Q: What does r²SCAN+D4 give for CuHS in Pca21?
A: The calculated band gap is 0.81 eV.

Task: estimate the r²SCAN+rVV10 result for In2MgTe4 in #31.
Answer: calculated least direct gap 1.29 eV

Q: What does r²SCAN+rVV10 give for NaHSe in R-3m?
A: The volume is 18.8 Å³ per atom.

Task: estimate the r²SCAN+rVV10 result for BaHK2Sb in #123.
Answer: net moment 0.00 μB per atom

Task: estimate the r²SCAN+U result for MnF2 in P42/nmc.
Answer: largest atomic moment 4.31 μB, magnetisation 0.00 T and lead of parallel spins over the best other order -8.4 meV per magnetic atom
When MnF2 (rutile, P42/mnm) is measured, the ordered moment is 5 μB (for Mn).

Task: estimate the DFT-PBEsol result for Ag2AlTi2 in #139 (wavelength: 300, thickness: 10).
Answer: least plasma energy over polarisations 2.71 eV, ratio of the second-greatest to the greatest of the three principal plasma energies 1, reflectance at 300 nm 61 %, plasmonic quality −ε1/ε2 at 300 nm 0.86, lightness L* 84 and redness a* -3

Q: What does r²SCAN+rVV10, from the Fermi surface give for CdIn2PdPt2 in #65?
A: The mean plasma frequency is 5.74 eV.

Task: estimate the hybrid DFT (HSE06) result for LiMnP in #129.
Answer: calculated band gap 1.37 eV